{"formula": "ScAgCr₂O₈", "sg": "I4̄m2", "case": "neutral O-site vacancy (VO) (2-fold site), 36 atoms per supercell", "xc": "PBEsol", "net spin moment of the cell [μB]": 2, "largest spin moment on one atom [μB]": 0.887}
{"formula": "CdZn₅S₄Se₂", "sg": "Pm", "case": "Bi dopant on a Se site (BiSe) (site 1 of 2), on 1 of 4 sublattice sites", "xc": "r2SCAN", "remark": "doubtful", "net spin moment of the cell [μB]": 0.111, "largest spin moment on one atom [μB]": 0.029}
{"formula": "ordered Hg₀.₅Zn₀.₅S₀.₅Se₀.₅", "sg": "P222₁", "xc": "HSE06", "calculated widest gap near the Fermi level [eV]": 1.165, "calculated gap between filled and empty levels [eV]": 1.165}
{"formula": "Hf₂CrN₃ (001)", "sg": "I4/mmm", "case": "6.6 Å thick film", "xc": "PET-OMat-S (machine-learned potential)", "surface energy [J/m2]": 0.84}